compound; space group; case; method; remark; result
PtSiSr; P4/nmm; -; r2SCAN meta-GGA; -; "lattice constant a 4.197 Å; lattice constant c 8.512 Å; density 6.884 g/cm³; mean distance to the nearest neighbour 2.725 Å; mean distance from Pt to its 4 nearest neighbours 2.458 Å"
BaSe₂Zn; P4₂/m; gallium-on-zinc substitution (Ga_Zn), substituted fraction x = 1/8; HSE06 hybrid DFT; -; substitution energy 1.62 eV
CaTlTeI; R3m; -; HISS; doubtful; mean electron mass 0.82 electron masses
Ag₄CdGe₂Se₆Te₂Zn; Pm; -; DFT-LDA; doubtful: it includes the strain energy of another functional's geometry; energy of formation -0.08 eV per atom
HfCrN; P4/nmm; (100) surface, 6.2 Å film; GGA-PBEsol; -; "mean distance to the nearest neighbour 2.029 Å; distance between the film's outermost nuclei 4.807 Å; shortest distance between two atoms 1.955 Å"
Bi₂K₂Sc₂Se; I4/mmm; antimony-on-selenium substitution (Sb_Se), substituted fraction x = 1/5; OFR2; -; density of states within about 0.4 eV of the Fermi level 0.283 states/eV per atom
AuPdScZn; F4̄3m; (110) facet, film thickness 9.0 Å; GGA-PBEsol; doubtful: the k-mesh, or the interpolation on it, may be too coarse; density of states within about 0.2 eV of the Fermi level 0.499 states/eV per atom
NbSe2; P63/mmc; Sn substituting for Nb (site 2 of 2), 1 in 12; MACE-MPA-0 (machine-learned potential); doubtful: it includes the strain energy of another functional's geometry; substitution energy 3.17 eV
MoNbTi; P3m1; (112̄0) facet, film thickness 4.5 Å; GGA-PBEsol; -; surface energy 2.43 J/m²
Bi₂GeSb₂Te₇; P3̄m1; neutral antimony vacancy defect (Vac_Sb), 36-atom simulation cell; r2SCAN+rVV10; -; "mean outward shift of the defect site's first shell of neighbours 0.035 Å; largest shift of a host atom 0.217 Å"
CdHg2SeTe2; Imm2; (100) surface, 4.5 Å film; HISS+SOC; -; theoretical smallest direct gap 1.991 eV
Co₂NbNi; R3̄m; -; GGA-PBEsol; -; lowest optical phonon at the zone centre (negative if imaginary) 130.8 cm⁻¹